Simulation summary

Sr3PbO4 (space group Pm-3m, #221); SevenNet-0 (machine-learned potential); θ_D from elastic constants 314.9 K
CsKCdPbO4 (space group P2/m, #10); DFT-r2SCAN; θ_D from elastic constants 285.0 K
Mg3HgTeSe3 (space group R3m, #160); DFT-r2SCAN; θ_D from elastic constants 202.1 K
ScTaCo2Bi2 (space group Pmn2_1, #31); DFT-PBEsol; θ_D from elastic constants 308.6 K
Hf3Ti3Mo2N8 (space group P2/m); PET-OMat-S (machine-learned potential); θ_D from elastic constants 522.2 K
NaLiTiTeO6 (space group R3); MACE-MPA-0 (machine-learned potential); θ_D from elastic constants 398.3 K
Ti4N4SO (space group Cm); DFT-PBEsol; θ_D from elastic constants 367.4 K
Pb3Se2S (space group Cmcm, #63); DFT (LDA); θ_D from elastic constants 193.7 K
PbCdSn2Se3S (space group Cm); DFT-PBEsol; θ_D from elastic constants 212.4 K
Co4FeNi3 (space group P-6m2, #187); MEAM (force field); θ_D from elastic constants 473.8 K
FrAgSnCl4F2 (space group C2, #5); DFT-HSE06; θ_D from elastic constants 105.2 K
WMoCrC3 (space group Amm2, #38); DFT-r2SCAN; θ_D from elastic constants 767.0 K
Y2NiGe2 (space group C2/m, #12); PET-OMat-S (machine-learned potential); θ_D from elastic constants 350.9 K
Sr2AlGeAs (space group P2_1/m, #11); DFT-r2SCAN; θ_D from elastic constants 241.8 K
Co12Ni3Pd (space group P-6m2, #187); PET-OMat-S (machine-learned potential); θ_D from elastic constants 464.8 K
TaMn2Si (space group Fm-3m, #225); DFT-PBEsol; θ_D from elastic constants 493.5 K
MgZn2HgTe4 (space group I-4); DFT-PBEsol; θ_D from elastic constants 183.5 K
LaWN2 (space group C2/m); DFT-r2SCAN; θ_D from elastic constants 477.2 K
CrRu5 (space group Cm, #8); DFT-PBEsol; θ_D from elastic constants 576.0 K
Hf3Zr3GaBi2 (space group P-62m); DFT-HSE06; θ_D from elastic constants 286.0 K
LaPtGa2Al (space group Imm2, #44); DFT-PBEsol; θ_D from elastic constants 282.1 K
Ca3Hf2TaN6 (space group C2/m, #12); DFT-PBEsol; θ_D from elastic constants 596.6 K
HfWN (space group P3m1, #156); DFT-PBEsol; θ_D from elastic constants 413.4 K
Hf2FePtSb2 (space group I-42d, #122); DFT-r2SCAN; θ_D from elastic constants 309.8 K
LiCuGa2Se4 (space group I-42m, #121); PBEsol+D3; θ_D from elastic constants 247.8 K
HfTi7S8 (space group P-6m2); PET-OMAD-S (machine-learned potential); θ_D from elastic constants 593.6 K
Mg6SiCTe2 (space group Fm-3m, #225); PET-OMAD-S (machine-learned potential); θ_D from elastic constants 337.8 K
Y2GaTe (space group R-3m, #166); DFT-r2SCAN; θ_D from elastic constants 254.2 K
BeZnTe2 (space group P3m1, #156); DFT-PBEsol; θ_D from elastic constants 265.6 K
ZnCu3O4 (space group Pm-3m, #221); SevenNet-l3i5 (machine-learned potential); θ_D from elastic constants 417.3 K
FrGaP (space group Immm, #71); DFT-PBEsol; θ_D from elastic constants 159.8 K
V2Mo13 (space group P-1, #2); DFT-PBEsol; θ_D from elastic constants 463.0 K